First-principles data

Formula & Symmetry & System & Functional & Remark & Result \\
\hline
α-Ga$_{2}$O$_{3}$ & No. 167 & H$_\text{O}$, direction-averaged, defect charge +1, carrier-phonon scattering not included & HSE06 (partly with r²SCAN force constants) + T-matrix and Boltzmann transport & the same calculation in r2SCAN missed its lab check on dopants that give free carriers; the defect's scattering is probably a little low & threshold defect concentration (lowering the lattice thermal conductivity at 300 K by 10%) 1.7e+20 cm⁻³ \\
amorphous InGaO_x (In/Ga = 2/1) & - & In atom (neighbours O at 2.14, 2.15, 2.17, 2.19 and 2.21 Å; nearest metal Ga at 3.31 Å; 4.74 Å from the defect) at an O vacancy (charge +1; the missing O was bonded to 3 In; nearest metals In at 1.9 Å, In at 2.1 Å, In at 2.3 Å, In at 3.4 Å and In at 3.4 Å) & HSE06 on r²SCAN geometries & a learned potential made the glass; this form is never the stable one in HSE06 & net s spin on the atom (in its PAW sphere) 0.005 electrons; net p spin on the atom (in its PAW sphere) 0.003 electrons; net d spin on the atom (in its PAW sphere) 0.001 electrons \\
alpha-Ti & No. 194 & Ag$_\text{Ti}$-V$_\text{Ti}$ pair, at the energy minimum of the migration path & DFT (r2SCAN) & a rival form or path lies close; the same calculation in PBEsol missed its lab check & lowest principal value of the elastic dipole (positive if it expands the crystal) -5.4 eV; middle principal value of the elastic dipole (positive if it expands the crystal) -3.9 eV; highest principal value of the elastic dipole (positive if it expands the crystal) -3.3 eV \\
amorphous InGaZnO$_{4}$ with a low mass density of 5.24 g cm⁻³ & - & O vacancy holding one H (charge 0; as H on metal; the missing O was bonded to 1 Ga and 2 Zn; nearest metals Ga at 1.7 Å, Zn at 1.8 Å, Zn at 1.8 Å, In at 3.1 Å and Zn at 3.5 Å) & HSE06 on r²SCAN geometries & not checked against measurements; a learned potential made the glass; it may ionize in a larger cell; this form is never the stable one in HSE06 & standard deviation of the whole ESR pattern from In, Ga and H hyperfine splittings 67.9 mT; standard deviation of the whole ESR pattern from In, Ga and H hyperfine splittings (without the nucleus that adds most) 48.5 mT; participation ratio of the spin (as a share of a cell of about 170 atoms) 0.045 \\